formula & space group & case & theory & mean distance to the nearest neighbour [Å] & shortest distance from Se to its first shell of neighbours [Å] & longest distance from Se to its first shell of neighbours [Å] \\
\hline
Cu$_3$TaSe$_2$S$_2$ & #35 & +2% biaxial strain in the (001) plane, other dimensions held & PBEsol & 2.350 & 2.437 & 2.487 \\